r2SCAN shifted to the HSE06 gap predicts that Sm5O10Se2Cl3 (C2/m) has a 589 nm refractive index for polarization 27° off the c-axis of 1.87, a b-axis refractive index at 589 nm of 1.93 and a principal refractive index at 589 nm (27° from a) of 1.98.
r2SCAN shifted to the HSE06 gap gives RhAg2F5 (Cmcm) a n (E ∥ a, λ = 589 nm) of 1.91, a b-axis refractive index at 589 nm of 1.83 and a c-axis refractive index at 589 nm of 1.79.
r2SCAN shifted to the HSE06 gap predicts that NpHgGe2O8 (C2/m) has a b-axis refractive index at 589 nm of 1.97, a 589 nm refractive index for polarization 8° off the c-axis of 1.98 and a n(589 nm) nearly ⊥ bc of 2.05.
r2SCAN+rVV10 shifted to the HSE06 gap predicts that KRb4CsSb2 (P-6m2) has a no(589 nm) of 2.46 and a c-axis refractive index at 589 nm of 2.67.
r2SCAN+rVV10 shifted to the HSE06 gap predicts that GaRb2BS4 (Fddd) has a n (E ∥ a, λ = 589 nm) of 2.13, a b-axis refractive index at 589 nm of 1.95 and a c-axis refractive index at 589 nm of 1.96.
r2SCAN+U shifted to the HSE06 gap predicts that CrNiO3 (P-1) has a refractive index at 589 nm for light polarized at 65° to b of 2.61, a refractive index at 589 nm for light polarized at 27° to b of 3.43 and a 589 nm refractive index for polarization 21° off the c-axis of 4.60.
r2SCAN shifted to the HSE06 gap predicts that AgTeO4 (P-1) has a principal refractive index at 589 nm (26° from a) of 3.55, a refractive index at 589 nm for light polarized at 41° to b of 2.98 and a 589 nm refractive index for polarization 26° off the c-axis of 4.94.
r2SCAN+rVV10 shifted to the HSE06 gap predicts that Cu2NaCs3Cl6 (P-3m1) has a no(589 nm) of 1.61 and a c-axis refractive index at 589 nm of 1.58.
r2SCAN shifted to the HSE06 gap with spin–orbit coupling predicts that Tl5BiS4 (C2/m) has a n(589 nm) nearly ⊥ bc of 4.24, a b-axis refractive index at 589 nm of 4.57 and a 589 nm refractive index for polarization 7° off the c-axis of 4.62.
r2SCAN shifted to the HSE06 gap predicts that BaSnAs2O8 (P-3) has a no(589 nm) of 1.77 and a c-axis refractive index at 589 nm of 1.79.
r2SCAN shifted to the HSE06 gap predicts that VNa6F12 (P-1) has a 589 nm refractive index for polarization 35° off the c-axis of 1.51, a principal refractive index at 589 nm (36° from a) of 1.53 and a refractive index at 589 nm for light polarized at 45° to b of 2.08.
r2SCAN shifted to the HSE06 gap predicts that AgNdP4O12 (P21/c) has a b-axis refractive index at 589 nm of 1.64, a n (E ∥ a, λ = 589 nm) of 1.65 and a RI (λ = 589 nm, ⊥ ab plane) of 1.67.
r2SCAN+rVV10 shifted to the HSE06 gap predicts that Cd4CsP3 (P4/mmm) has a no(589 nm) of 3.74 and a c-axis refractive index at 589 nm of 3.44.
r2SCAN+U shifted to the HSE06 gap gives MgCoO5P (P-1) a principal refractive index at 589 nm (32° from a) of 1.78, a refractive index at 589 nm for light polarized at 23° to b of 1.81 and a c-axis refractive index at 589 nm of 2.36.
r2SCAN shifted to the HSE06 gap predicts that AlTa3(PO4)6 (R3) has a no(589 nm) of 1.73 and a c-axis refractive index at 589 nm of 1.72.
r2SCAN+rVV10 shifted to the HSE06 gap predicts that Nd2B6O10(OH)4·H2O (C2/c) has a b-axis refractive index at 589 nm of 1.66, a 589 nm refractive index for polarization 39° off the c-axis of 1.66 and a principal refractive index at 589 nm (20° from a) of 1.68.
r2SCAN+rVV10 shifted to the HSE06 gap predicts that CeLaCs2S4 (P-3m1) has a no(589 nm) of 2.08 and a c-axis refractive index at 589 nm of 2.00.
r2SCAN+rVV10 shifted to the HSE06 gap gives YInS3 (Ama2) a n (E ∥ a, λ = 589 nm) of 2.42, a b-axis refractive index at 589 nm of 2.32 and a c-axis refractive index at 589 nm of 2.47.
r2SCAN+U+rVV10 shifted to the HSE06 gap predicts that MnTl2NaBr6 (P-1) has a principal refractive index at 589 nm (41° from a) of 1.74, a 589 nm refractive index for polarization 8° off the c-axis of 1.91 and a refractive index at 589 nm for light polarized at 55° to b of 2.05.
r2SCAN shifted to the HSE06 gap predicts that CuZnPu2O8 (Cmmm) has a n (E ∥ a, λ = 589 nm) of 2.44, a b-axis refractive index at 589 nm of 2.80 and a c-axis refractive index at 589 nm of 3.70.
r2SCAN+rVV10 shifted to the HSE06 gap predicts that SbP5O15 (P21/m) has a principal refractive index at 589 nm (6° from a) of 1.63, a b-axis refractive index at 589 nm of 1.65 and a RI at 589 nm (close to the ab-plane normal) of 1.67.
r2SCAN+rVV10 shifted to the HSE06 gap gives C13H15NOS2 (P21) a b-axis refractive index at 589 nm of 1.80, a principal refractive index at 589 nm (45° from a) of 1.83 and a 589 nm refractive index for polarization 39° off the c-axis of 1.92.
r2SCAN+U+rVV10 shifted to the HSE06 gap gives CuFeBr3Cl (P1) a refractive index at 589 nm for light polarized at 14° to b of 3.04, a principal refractive index at 589 nm (16° from a) of 3.05 and a RI at 589 nm (close to the ab-plane normal) of 3.76.
r2SCAN shifted to the HSE06 gap predicts that FrHS2O7 (P-1) has a principal refractive index at 589 nm (35° from a) of 1.54, a n(589 nm, E nearly ⊥ ac) of 1.55 and a 589 nm refractive index for polarization 22° off the c-axis of 1.58.